First-principles data

[r²SCAN] H/Si(100)-(2×1) (1 H per dimer atom, then H → F at 6.8 nm⁻²), recoil ejection of F from the surface, kick along the outward normal to the F atom, which has 1 F-Si bond to the surface and is outermost, 1.18 nm² cell at 0 K (remark: on a coarse k-mesh that may miss the band edges): calculated pre-kick E_gap of the slab = 1.44 eV